Simulation summary

* alpha-cristobalite SiO<sub>2</sub> (101) surface carrying 4.9 × 10¹⁴ single silanols/cm², band of the skeletal bend at C bonded to three C and Hf (mixed with the skeletal bend at CH bonded to two C and Hf; 2 modes per cell) at the reacting site after the step O-H* + Hf(MeCp)2Me(OMe) → O-Hf(MeCp)2Me* + MeOH, 1.6 nm² surface cell: DFT-PBEsol (remark: such values missed their lab check in r2SCAN+rVV10; the product may have lower forms) harmonic vibrational frequency (intensity-weighted average) 615 cm-1